DFT results

r2SCAN+rVV10 run on BrClCo₂Te₂ (Pmm2, orthorhombic) finished: exfoliation energy normalised by in-plane area = 20.1 meV/Å², energy of exfoliation = 61 meV/atom, vacuum level shift ΔE_vac across the layer = 0.38 eV
r2SCAN+rVV10 run on AtBr₂Gd (C2/m, monoclinic) finished: exfoliation energy normalised by in-plane area = 10.7 meV/Å², energy of exfoliation = 63 meV/atom, monolayer E_vac − E_VBM = 6.93 eV, electron affinity (EA) of a single layer = 4.10 eV
r2SCAN+rVV10 run on Nb₃Se₂ (I4/mmm, tetragonal) finished: exfoliation energy normalised by in-plane area = 29.5 meV/Å², energy of exfoliation = 68 meV/atom, Fermi-level DOS of the isolated layer = 0.33 per eV per atom, work function W of the 2D sheet = 4.05 eV, overall nucleus-to-nucleus thickness of the 2D sheet = 5.56 Å
r2SCAN+U+rVV10 run on nickel dioxide (R-3m, rhombohedral) finished: exfoliation energy normalised by in-plane area = 22.3 meV/Å², energy of exfoliation = 49 meV/atom, monolayer E_vac − E_VBM = 9.14 eV, electron affinity (EA) of a single layer = 6.96 eV